Computed values

| crystal | symmetry | method | bulk modulus K [GPa] |
|---|---|---|---|
| ordered Zn0.75Cd0.25O | #215 | DFT (PBEsol) | 134 |
| ordered Mg0.6Zn0.4O | #12 | rigid-ion Morse (force field) | 176 |